First-principles data

thermal ALD of CoAl on Al/Co-terminated CoAl(110) from CoCl2, then AlH(CH3)2, doses: 10 Pa for 2 s then 100 Pa for 10 s, with 5 s purges by a mean-field microkinetic model on optB88-vdW//rev-vdW-DF2 (worse than guessing on published processes) (remark: this model missed its lab check; growth from the precursor alone may be false; self-limited growth, with solid C favoured) → net Al deposition per ALD cycle at 200 °C 1.4 atoms/nm², net Co deposition per ALD cycle at 200 °C 1.4 atoms/nm²
thermally activated (plasma-free) ALD of Al3Ti on Al3Ti(110) with Al termination, exposures in the order Ti(CH3)Cl3, AlCl3, H2, doses: 10 Pa for 2 s then 100 Pa for 10 s then 100 Pa for 10 s, with 5 s purges by a mean-field microkinetic model on rev-vdW-DF2 (worse than guessing on published processes) (remark: this model missed its lab check; the model has no sink for the precursor's carbon, so any that stays limits growth; saturation is unsure, as dense layers rebuild the surface; etching, with solid C favoured; that may be false, as this functional puts deposition too far uphill; the amount may depend on the film's assumed reach) → net Al deposition per ALD cycle at 400 °C -11 atoms/nm², net Ti deposition per ALD cycle at 400 °C -3.8 atoms/nm²
RhAl film grown by thermal ALD from successive RhF6, Al(CH3)2Cl and H2 exposures, in that order, on Al/Rh-terminated RhAl(110), doses: 10 Pa for 2 s then 100 Pa for 10 s then 100 Pa for 10 s, with 5 s purges by a mean-field microkinetic model on optB88-vdW//rev-vdW-DF2 (worse than guessing on published processes) (remark: this model missed its lab check; saturation is unsure, as dense layers rebuild the surface; self-limited growth, off the film's composition; the amount may depend on the film's assumed reach; the cycles swing, perhaps falsely, and their mean is taken) → net Al deposition per ALD cycle at 300 °C 0.72 atoms/nm², net Rh deposition per ALD cycle at 300 °C 2.0 atoms/nm²
thermal ALD of Al3Sc on Al/Sc-terminated Al3Sc(111) from Sc(Me-amd)Cp2, then Al(C2H5)3, doses: 10 Pa for 2 s then 100 Pa for 10 s, with 5 s purges, Me-amd: N,N'-dimethylacetamidinate by a mean-field microkinetic model on optB88-vdW//rev-vdW-DF2 (worse than guessing on published processes) (remark: this model missed its lab check; the model has no sink for the precursor's carbon, so any that stays limits growth; no growth of Al3Sc, with solid C favoured; that may be false, as this functional puts deposition too far uphill) → net Al deposition per ALD cycle at 200 °C 0.00 atoms/nm², net Sc deposition per ALD cycle at 200 °C 0.00 atoms/nm², net Al deposition per ALD cycle at 300 °C 0.00 atoms/nm², net Sc deposition per ALD cycle at 300 °C 0.00 atoms/nm²
thermal ALD of Al3Ta on Al-terminated Al3Ta(110) from Ta((CH3)3CN)(N(CH3)2)3, then Al(CH3)3, then H2, doses: 10 Pa for 2 s then 100 Pa for 10 s then 100 Pa for 10 s, with 5 s purges by a mean-field microkinetic model on r2SCAN+rVV10//rev-vdW-DF2 (worse than guessing on published processes) (remark: this model missed its lab check; growth from the precursor alone may be false; the model has no sink for the precursor's carbon, so any that stays limits growth; no growth of Al3Ta, with solid TaC favoured; that may be false, as this functional puts deposition too far uphill) → net Al deposition per ALD cycle at 100 °C 0.00 atoms/nm², net Ta deposition per ALD cycle at 100 °C 0.00 atoms/nm²
thermal ALD of CuAl2 on Al-terminated θ-CuAl2(001) from [CuCl]3, then Al(CH3)3, then H2, doses: 10 Pa for 2 s then 100 Pa for 10 s then 100 Pa for 10 s, with 5 s purges by a mean-field microkinetic model on rev-vdW-DF2 (worse than guessing on published processes) (remark: this model missed its lab check; growth from the precursor alone may be false; saturation is unsure, as dense layers rebuild the surface; self-limited growth, off the film's composition, with solid C favoured; the amount may depend on the film's assumed reach) → net Al deposition per ALD cycle at 300 °C 1.4 atoms/nm², net Cu deposition per ALD cycle at 300 °C 7.5 atoms/nm²
thermal ALD of RuAl on Al-terminated RuAl(100) from RuH2(PF3)4, then AlH(CH3)2, doses: 10 Pa for 2 s then 100 Pa for 10 s, with 5 s purges by a mean-field microkinetic model on optB88-vdW//rev-vdW-DF2 (worse than guessing on published processes) (remark: this model missed its lab check; growth from the precursor alone may be false; the cycles deposit an excess of the co-reactant's metal, with solid AlP favoured; the co-reactant alone keeps depositing its own metal) → net Al deposition per ALD cycle at 300 °C 5.3 atoms/nm², net Ru deposition per ALD cycle at 300 °C 0.015 atoms/nm²
thermal ALD of IrAl on Al/Ir-terminated IrAl(110) from IrH(PF3)4, then AlCl3, then H2, doses: 10 Pa for 2 s then 100 Pa for 10 s then 100 Pa for 10 s, with 5 s purges by a mean-field microkinetic model on r2SCAN+rVV10//rev-vdW-DF2 (worse than guessing on published processes) (remark: this model missed its lab check; growth from the precursor alone may be false; no growth of IrAl, with solid AlF3 favoured; that may be false, as this functional puts deposition too far uphill; not yet steady) → net Al deposition per ALD cycle at 100 °C 0.00 atoms/nm², net Ir deposition per ALD cycle at 100 °C 0.00 atoms/nm²